DFT results

Within HSE06 hybrid DFT, the (11-20) facet of Sc4C2F in R-3m (slab thickness = 6.6 Å) is found to have a calculated bandgap of 0.00 eV. Within HSE06 hybrid DFT, Na3NbSe4 in I-43m is found to have a calculated bandgap of 2.08 eV. A neutral Sn-on-Te antisite defect (next to 1 Sn and 2 Zr) in ZrSnTe4 in Imma (24-site supercell) was studied in r2SCAN meta-GGA, where its average outward movement of the atoms coordinating the defect site equals 0.226 angstrom and its maximum change in position of a host atom equals 0.335 angstrom. Pd incorporated on the Pt sublattice (next to 6 Te) in mitrofanovite Pt3Te4 (8.33% Pd doping) was studied in DFT-LDA, where its DOS within ~0.4 eV of EF equals 0.353 states/eV per atom. The (110) surface of Sc2FePt in P4/mmm (9.0 Å film) was studied in r²SCAN+rVV10, where its work function equals 3.63 eV. A neutral Nb-on-Te antisite defect (4-fold site) in NbCoTe2 in P3m1 (36-site supercell) was studied in DFT-LDA, where its calculated energy gap between occupied and unoccupied states equals 0.000 eV. Ag2Hg6BiSbO12 in R-3 was studied in r2SCAN meta-GGA, where its directionally averaged hole effective mass (harmonic mean) equals 1.578 m0, its GH equals 22.45 GPa, its E_VRH equals 59.27 GPa and its longitudinal wave velocity of the polycrystalline aggregate equals 3.025 km/s. Nb incorporated on the Ti sublattice in Zr5Ti2N7 in I4/mmm (25% Nb doping) was studied in HSEsol, where its DOS within ~0.4 eV of EF equals 0.313 states/eV per atom. Mn incorporated on the Cd sublattice (site 3 of 5) in Cd5Hg2S6Se in Imm2 (1 in every 10 substituted) was studied in HSE06 hybrid DFT, where its calculated widest DOS gap near the Fermi level EF equals 1.199 eV, its calculated energy gap between occupied and unoccupied states equals 1.199 eV, its total spin moment ms of the cell equals 5 μB and its maximum spin magnetic moment on a single atom equals 4.496 μB. Within r²SCAN+D3(BJ)-ATM, a neutral Br monovacancy (site 2 of 2) in Cs4AuBr3 in Cmmm (32 atoms per supercell, pure elements as reference) is found to have a formation energy E_f of 4.50 eV. Within r2SCAN meta-GGA, HfVCo2Si2 in Pmn2_1 is found to have a calculated density of 8.592 g/cm3, an average nearest-neighbor distance ⟨dNN⟩ of 2.367 angstrom, a cell parameter a of 3.653 angstrom, a unit-cell edge length b of 6.156 angstrom, a lattice constant c of 6.934 angstrom and a mean interatomic distance between hafnium and its 16 nearest neighbouring atoms of 2.879 angstrom. Within SCAN, a neutral Pd-on-Bi antisite defect in Pd5Ag2Bi in C2/m (32-site supercell) is found to have a DOS within ~0.4 eV of EF of 0.674 states/eV per atom. Ti3Ag2Al in P4/mmm was studied in r2SCAN meta-GGA (remark: doubtful: the cells may be in different spin or electronic states, so their differences needn't come from the stated change), where its DOS within ~0.4 eV of EF equals 0.773 states/eV per atom. Within r2SCAN meta-GGA, Hf4GeC2Bi in P-6m2 is found to have an E_f of -0.79 eV per atom. Within r2SCAN meta-GGA, the (010) facet of ordered Sc0.4In0.4Ga0.2N in Immm (slab thickness = 9.1 Å) is found to have a valence band maximum below the vacuum level of 4.27 eV. strontium dialuminate (SrAl4O7) in C2/c was studied in RS-DDH, where its calculated widest DOS gap near the Fermi level EF equals 7.437 eV and its calculated energy gap between occupied and unoccupied states equals 7.437 eV. In experiments on SrAl4O7 (C2/c), the optical gap is 5.11 eV (powder, doped with 15% Dy3+, combustion synthesis, UV absorption). BaCaIrZn6 in P3m1 was studied in BLYP, where its DOS within ~0.4 eV of EF equals 0.459 states/eV per atom. Ru3CuAl4 in P4/mmm was studied in PET-MAD-S 1.6 (machine-learned potential), where its bulk modulus K equals 190 GPa. Within EAM (force field), the (11-20) facet of PtAuAg2 in R-3m (slab thickness = 4.2 Å) is found to have an E_surf of 1.55 J/m². Within HSE06 hybrid DFT, the (110) facet of Cs5F4Cl in C2/m (slab thickness = 8.1 Å) is found to have a calculated minimum direct energy gap of 5.481 eV. Within DFT (PBEsol), Pt2Ni5Ga2 in C2/m is found to have a DOS within ~0.2 eV of EF of 1.137 states/eV per atom, a GH of 60.15 GPa, an E_VRH of 165.3 GPa, a νH of 0.374, a longitudinal wave velocity of the polycrystalline aggregate of 4.888 km/s and an aggregate shear-wave velocity VS of 2.192 km/s. Within DFT (PBEsol), a film, in (110) orientation, of YSc2Cu (about 8 Å thick, orientation given in the ordered crystal's axes, with hafnium in place of the outermost scandium) is found to have a calculated bandgap of 0.00 eV. Within MS0, the (110) facet of La5YAg4 in P4/mmm (slab thickness = 10.6 Å) (remark: doubtful: it includes the strain energy of another functional's geometry) is found to have an E_surf of 0.80 J/m². Within HSE06 hybrid DFT, the (110) facet of Sc2TiZn3 in P4/mmm (slab thickness = 13.7 Å) is found to have a work function of 3.96 eV.